Simulation summary

[DFT-r2SCAN] Ru4TiV3 in Pmmm: real part of the dielectric function at 633 nm = 14, ε_2 at 633 nm = 35
[DFT-r2SCAN] CSe3Ti3 in P2_1/m: real part of the dielectric function at 633 nm = 8.2, ε_2 at 633 nm = 11
[DFT-r2SCAN] TmRuGa3 in Pm-3m: real part of the dielectric function at 633 nm = 3.3, ε_2 at 633 nm = 27
[DFT-r2SCAN] CuZn3 in P6_3/mmc: real part of the dielectric function at 633 nm = 6.2, ε_2 at 633 nm = 12
[r²SCAN+rVV10] K3La2S6Th in C2/m: real part of the dielectric function at 633 nm = 4.6, ε_2 at 633 nm = 1.6
[DFT-r2SCAN] CuRuSc2 in Fm-3m: real part of the dielectric function at 633 nm = -1.4, ε_2 at 633 nm = 13
[r²SCAN+rVV10] BiLa4PS2 in P2/m: real part of the dielectric function at 633 nm = 6.5, ε_2 at 633 nm = 4.3
[DFT-r2SCAN] Au4SrZn2 in I4/mmm: real part of the dielectric function at 633 nm = -13, ε_2 at 633 nm = 28
[DFT-r2SCAN] Au4LaZn6 in P-6m2: real part of the dielectric function at 633 nm = -18, ε_2 at 633 nm = 15
[DFT-r2SCAN] Al4MgRh in Pmma: real part of the dielectric function at 633 nm = 3.1, ε_2 at 633 nm = 35
[DFT-r2SCAN] Bi2Ga2Zn in P4/mbm: real part of the dielectric function at 633 nm = -33, ε_2 at 633 nm = 17
[DFT-r2SCAN] AlCu4Zr5 in P4/mmm: real part of the dielectric function at 633 nm = -2.1, ε_2 at 633 nm = 18